Simulation summary

- Na2LiGaAs2 (Cmce), (110) surface, 4.6 Å film: PBE+D3 (remark: doubtful: it includes the strain energy of another functional's geometry) surface energy γ 0.76 J m-2
- zinc-blende CdTe (F-43m), (110) surface, 11.3 Å film: LDA mean nearest-neighbour (NN) spacing 2.749 Å, z_max − z_min of the slab's atomic positions 9.516 Å, shortest nearest-neighbor distance 2.729 Å
- tetragonal CaNiZnP₂ (I4̄m2, No. 119): PBE (remark: doubtful: it includes the strain energy of another functional's geometry) heat of formation -0.57 eV atom⁻¹
- Sr2ZrTiO6 (I4/m): r2SCAN a 5.651 Å, lattice parameter c 8.113 Å
- rhombohedral thallous oxide (R3̄m, No. 166), two-dimensional crystal, layer count 4: r²SCAN+rVV10 electron affinity 3.82 eV
- orthorhombic Hf₄C₂N (F222, No. 22): LDA average DOS within approximately ±0.4 eV of the Fermi level 0.400 states/eV per atom
- monoclinic ordered Ta₁.₅Nb₀.₅ZrSn (Pm, No. 6): PBEsol average nearest-neighbor distance around Nb (CN = 14) 3.116 Å, average nearest-neighbor distance around Zr (CN = 14) 3.122 Å
- triclinic Cd₈Zn₄Se₃S₅Te₄ (P1, No. 1): revPBE+D3(BJ) (remark: doubtful: it includes the strain energy of another functional's geometry) energy of mixing ΔE_mix (reference states: Cd₂ZnSe₂Te and Cd₂ZnS₂Te, both in space group Cm) -0.816 meV atom⁻¹
- BaPbBiSbS6 (Cm): AM05 (remark: doubtful: it includes the strain energy of another functional's geometry) heat of formation -0.53 eV atom⁻¹
- C14 HfAl2 (P63/mmc), neutral Hf vacancy, 36-atom cell, Al-rich: AM05 (remark: doubtful: it includes the strain energy of another functional's geometry) defect formation energy 1.86 eV
- monoclinic BiSb₃Se₂Te₄ (Cm, No. 8), neutral vacancy on the Te sublattice (VTe) (site 4 of 4), pure-element reservoirs, 30-atom supercell: PBE+D3(BJ) defect formation energy 1.70 eV
- monoclinic Zr₃NbW₂N₆ (Cm, No. 8): PBEsol average volume per atom 11.2 Å³/atom
- GaAlSbBi, (112̄0) surface slab, approximately 9 Å thick, indexed in the ordered unit cell, with P on the outermost Bi sites: HSE06@PBE electron affinity 3.92 eV
- trigonal Nb₂CN (P3m1, No. 156): vdW-DF-C09 calculated bandgap energy 0.00 eV
- rock-salt ZnO (Fm-3m), (110) surface, 9.1 Å film: PBE+D3(BJ) valence band maximum below the vacuum level 5.12 eV; vs experiment: ZnO (P63mc): ionisation energy = 7.82 eV (photoemission threshold)
- BiTe (P-3m1), S substituting for Te (site 3 of 3), 1 in 18: rVV10 substitutional energy -0.19 eV